With HSE, we obtain for NaSrGeNbO6 in F-43m a calculated minimum direct band gap of 4.672 eV.